Simulation summary

At the r2SCAN meta-GGA level, Y2ScH3I6 (space group Cm, #8) (remark: doubtful: it includes the strain energy of another functional's geometry) shows a mixing enthalpy with respect to R3m ScHI2 and R3m YHI2 of 6.806 meV atom⁻¹.

According to r2SCAN+rVV10, a Pt substitutional on Pd (site 2 of 2) in HfFePd6 (space group P63/mmc, #194) (substitution level 1/24) (remark: doubtful: it includes the strain energy of another functional's geometry) has a ΔE_sub of -0.31 eV.

According to HSE06 hybrid DFT, a neutral Hf vacancy (site 1 of 2) in Hf4Nb2Al3C3 (space group C2/c) (24-atom cell) has a density of states within about 0.4 eV of the Fermi energy of 0.339 states/eV per atom.

According to DD-r2SCANH, Cd3HgSe4 (space group Pmc21, #26) has a calculated largest energy gap near the Fermi level of 1.318 eV and a calculated occupied-unoccupied gap of 1.318 eV.